MgZn3Se4 [#121] was studied in r2SCAN meta-GGA, where its density of states effective mass for electrons equals 0.15 m_0, its conduction band effective density of states Nc at 300 K equals 1.5e+18 cm^-3, its energy offset of the second conduction band from the first equals 1.19 eV, its mh equals 0.80 m_0, its effective hole mass for density of states calculations equals 2.4 m_0 and its 300 K effective density of valence-band states NV equals 9.1e+19 cm^-3.